Crystal & Space group & Case & Functional & Remark & Result \\
\hline
α-Al$_2$O$_3$ & R-3c & O$_\text{i}$-C$_\text{Al}$, charge +2, spin 1/2, about C1 symmetry, nucleus: Al with 6 O at 1.79 to 2.10 Å, 1.93 Å from the atom with the most spin & HSE06 hybrid DFT & - & ²⁷Al quadrupolar coupling constant 3.05 MHz; EFG asymmetry parameter η 0.55; N↑ − N↓ in the atom's Voronoi cell -0.006 electrons; integrated s spin density inside the atomic PAW sphere -0.002 electrons; N$_p$↑ − N$_p$↓ in the atom's PAW sphere -0.003 electrons; d-orbital spin population in the atom's PAW sphere -0.001 electrons \\
CH$_3$F on clean anatase TiO$_2$(101) & - & adsorbed without dissociation, 0.86/nm² & r2SCAN+rVV10 & not checked against measurements & E$_{ads}$ (negative for stable adsorption) -0.68 eV \\
AB-type thermal ALD process for Al$_3$Ti on Al-terminated Al$_3$Ti(110) (A = Ti(CH$_3$CH(CH$_3$)O)4, B = Al(CH$_3$)$_3$) & - & doses: 10 Pa for 2 s then 100 Pa for 10 s, with 5 s purges & a mean-field microkinetic model on optB88-vdW//rev-vdW-DF2 (worse than guessing on published processes) & this model missed its lab check; the model has no sink for the precursor's carbon, so any that stays limits growth; saturation is unsure, as dense layers rebuild the surface; the cycles deposit an excess of the co-reactant's metal, with solid C favoured; the co-reactant alone keeps depositing its own metal & net areal density of Al atoms added per cycle at 400 °C 3.0 atoms/nm²; net areal density of Ti atoms added per cycle at 400 °C 0.00 atoms/nm² \\
single Mn atom on unsupported 1H-phase MoSe$_2$ monolayer with one substitutional O at an upper-face Se site & - & at the transition state for crossing the sheet & r2SCAN+rVV10 & - & minimum Mn–Mo distance 2.36 Å; deformation energy of the sheet 5.30 eV \\
first transition state in the aqueous cleavage of the Si-Si bond of Si(OSiH3)3-SiH3 (a cluster model of silicon under its native oxide) by F⁻ & - & 3 further explicit waters, etchant at 1 mol/L, associative path; at this point: Si-F forms & ωB97M-V/SMD//B3LYP-D4 & - & WBI of the Si–Si bond to the leaving group 0.90; net atomic charge of the silicon centre from intrinsic atomic orbitals 1.50 e; q$_{IAO}$(leaving Si) 0.34 e; Wiberg bond index of the forming Si–F bond 0.18 \\
amorphous gallium-zinc oxide (5:1 Ga:Zn) & - & Ga atom (bonded to 5 O; 3.53 Å from the defect) at an O vacancy holding one H (charge -1; as H on metal; the missing O was bonded to 3 Ga; nearest metals Ga at 1.3 Å, Ga at 2.0 Å, Ga at 2.4 Å, Ga at 3.0 Å and Ga at 3.5 Å) & LAK on r2SCAN geometries & such values missed their lab check; a learned potential made the glass; metals trap two of the electrons, and in HSE06 such forms are almost never as stable as charge +1 & nuclear quadrupole coupling constant C_Q of ⁷¹Ga 11.8 MHz \\
amorphous In-Zn oxide (In:Zn = 1:1) & - & O atom (bonded to 3 In and 1 Zn; 3.48 Å from the defect) at interstitial H (charge +1; as a hydroxyl; nearest metals Zn at 2.4 Å, Zn at 2.6 Å, In at 2.6 Å, In at 2.8 Å and In at 3.0 Å) & r2SCAN meta-GGA & not checked against measurements; a learned potential made the glass; without the cell's charged background, about 0.2 eV higher per unit of positive charge; with the core hole its sign may differ & initial-state O 1s core-level binding energy shift relative to the O average in the defect-free film 0.20 eV; initial-state oxygen 1s core-electron binding energy minus that of the same atom without the defect 0.07 eV \\
gas-phase reaction RuI3 + NH3 → RuI2(NH2) + HI & - & - & transition-state theory on CCSD(T)//PBE0-D3(BJ) & not checked against measurements; the saddle lies below the separated products; the program warned about an electronic state; the products need a change of spin; the barrier from the reactants' complex may be much higher & decadic logarithm of the rate per molecule (s⁻¹) at T = 200 °C with 100 Pa of the co-reactant -4.1; decadic logarithm of the rate per molecule (s⁻¹) at T = 300 °C with 100 Pa of the co-reactant -2.8; decadic logarithm of the rate per molecule (s⁻¹) at T = 400 °C with 100 Pa of the co-reactant -1.8 \\
native oxide of tungsten, modeled as amorphous WO$_3$ with 4.1 OH per nm² & - & MoCl5 adsorbed on a full inhibitor layer of bis(dimethylamino)dimethylsilane (bound by SiMe2(NMe2)2 + 2 H* → SiC4H13N* + C2H7N; 2.0 per nm²), slab cell with a surface area of 1.46 nm² & transition-state theory on r2SCAN+rVV10 & not checked against measurements; one patch of a glass that a learned potential made; other bonds change too; with estimated vibrations & Arrhenius parameter E$_a$ of molecular desorption at 400 °C 0.54 eV; log10 of the prefactor of molecular desorption in s⁻¹ at 400 °C 16.5; log10(k$_{des}$/s⁻¹) for molecular desorption at 250 °C 11.3; log10(k$_{des}$/s⁻¹) for molecular desorption at 400 °C 12.5 \\
cubic TiN & Fm-3m & free-standing [110] NW (diameter 0.75 nm), 14-atom Ti$_7$N$_7$ repeat unit & r2SCAN meta-GGA & magnetic here, unlike the bulk, perhaps spuriously & average bond length change upon relaxation from the ideal cut -2.9 %; maximum wire width measured from nucleus to nucleus 6.8 Å \\
cubic Fe & Im-3m & brittle cleavage along a (110) sheet of Pd solutes occupying Fe lattice sites, 1 Pd per 4 primitive in-plane unit cells (planar density 4.55 × 10¹⁴ cm⁻²), electrically neutral cell, fracture plane between layers initially 1.97 Å apart & r2SCAN on rescaled PBEsol geometries & not checked against measurements & change in rigid work of separation per Pd atom relative to the pure crystal -0.61 eV; maximum traction under rigid separation (estimated at the PBEsol peak-traction opening) 31.1 GPa; relative change in peak traction with respect to the pure crystal, estimated at the PBEsol peak opening -6.1 % \\
electron-impact fragmentation of MnH$_2$ gas into the cation MnH⁺ and the atomic anion H⁻ & - & - & PBE0-D3(BJ)//ωB97X-D3(BJ) & not checked against measurements & thermodynamic threshold energy at 0 K 9.32 eV \\
single Cu adatom on the Cu/Co(0001) surface alloy with 25% Cu in the top layer & - & - & RPBE & the same calculation in r2SCAN+rVV10 missed its lab check on metal adatoms; the added element's arrangement is assumed & atomic adsorption energy with respect to the isolated atom (negative means binding) -2.538 eV \\
amorphous InGaZnO_x (In/Ga/Zn molar ratio 4/1/1) & - & O atom (bonded to 2 In, 1 Ga and 1 Zn; 2.94 Å from the defect) at interstitial H (charge +1; as a hydroxyl; nearest metals Ga at 2.5 Å, In at 2.5 Å, In at 2.5 Å, Zn at 2.7 Å and In at 3.3 Å) & HSE06 on r2SCAN geometries & such values missed their lab check; a learned potential made the glass; the sign means little, as η is near 1 & ¹⁷O quadrupole coupling constant (C_Q) 3.00 MHz \\
Si$_{0.5}$Ge$_{0.5}$(100)-(2×1) with H-capped dimers (one H per dimer atom) and adsorbed BH$_3$ & - & adsorbed without dissociation, 0.82/nm² & r2SCAN+rVV10 & one random arrangement of the alloy & surface deformation energy 0.33 eV; adsorbate preparation energy 0.51 eV; interaction energy between the deformed adsorbate and the deformed surface -1.73 eV; non-local dispersion part of the adsorption energy -0.12 eV; change in zero-point vibrational energy on adsorption 0.12 eV; harmonic wavenumber of the highest-frequency adsorbate mode 2619 cm^-1 \\
monoclinic ordered Ga$_{0.125}$Al$_{0.875}$N & Cm & point defect B$_\text{N}$, ordered alloy, Wyckoff position 4b coordinated by 3 Al and 1 Ga atoms at 1.90 Å on average & G₀W₀@r2SCAN + r2SCAN relaxation energies & the host's gap may be too narrow; not converged with the cell's size; not checked against measurements & E(−1/−2) - E$_{VBM}$ 4.01 eV \\